Simulation summary

According to rev-vdW-DF2, the sublimation Os2(C5H4Me)2(CO)4(s) → Os2(C5H4Me)2(CO)4(g) (molecular crystal, space group P21/c, 2 formula units per primitive cell, hypothetical packing copied from the Ru analogue) (remark: this method missed its lab check on differences between like compounds; probably too high, as the crystal has no thermal expansion or disorder) has a Δ_subS at 298 K and 1 bar of 226 J/(mol K). According to rev-vdW-DF2, the sublimation Zr2(C6H15NSi)2(NMe2)4(s) → Zr2(C6H15NSi)2(NMe2)4(g) (C6H15NSi has SMILES CC[Si]([N-2])(CC)CC) (hypothetical molecular crystal isostructural with its titanium counterpart, space group P21/c, 2 formula units per primitive cell) (remark: this method missed its lab check on differences between like compounds; probably too high, as the crystal has no thermal expansion or disorder) has a Δ_subS at 298 K and 1 bar of 258 J/(mol K).